{"formula": "MoPt₂Ag (110)", "sg": "P4/mmm", "case": "7.9 Å film", "xc": "DFT (PBEsol)", "E_surf [J m⁻²]": 2.38}